First-principles data

| Compound | Space group | Case | Theory | Remark | Result |
|---|---|---|---|---|---|
| TaGaOCl4 | C2 | sheet, 2 layers | PBEsol | - | EA 5.14 eV |
| Mn₃Ga₂Al₂ | C2/m, No. 12 | (100)-oriented surface, 12.1 Å slab | HISS | - | magnetic moment 1.57 Bohr magnetons per atom |
| NiAs-type MgTe | P63/mmc | Re substituting for Mg, 1 in 18 | SCAN+rVV10 | doubtful: it includes the strain energy of another functional's geometry | energy of substitution 5.01 eV |
| NbCuIn₂ | P4/mmm, No. 123 | Nb-site Ti, substitution level 1/8 | HSE06 | - | DOS within ~0.4 eV of E_F 0.226 states/eV per atom |
| Y2Rh2Zn | C2/c | (100) surface, 4.8 Å film | HSE12s | - | theoretical energy band gap 0.00 eV |
| Tm₂Au₂In | P4/mbm, No. 127 | (100)-oriented surface, 3.9 Å slab | LDA | doubtful: it includes the strain energy of another functional's geometry | surface energy 1.21 J/m² |
| In4Al3P3As4 | Cm | Hg substituting for Al (site 2 of 3), 1 in 9 | PBEsol | doubtful | cell spin magnetic moment 0.396 Bohr magnetons; maximum spin magnetic moment on a single atom 0.058 Bohr magnetons |
| Hf₃Ta₃NbC₇ | P1, No. 1 | neutral Hf vacancy defect (site 3 of 3), 28-atom cell, chemical potentials of the pure elements | r2SCAN | - | energy of formation 6.30 eV |